DFT results

MACE-MPA-0 (machine-learned potential) predicts that Cu2MnO6Te [R3] (+1.5% (0001) biaxial strain, out-of-plane dimension fixed) has an E_strained − E_unstrained of 5.267 meV per atom and a half-trace of the in-plane stress tensor (compression negative) of 4.843 GPa. PET-MAD-S 1.6 (machine-learned potential) gives PtRh3Y4 [P4/mmm] (under biaxial strain of +2% in the (110) plane) an E_strained − E_unstrained of 7.566 meV per atom and a half-trace of the in-plane stress tensor (compression negative) of 3.001 GPa.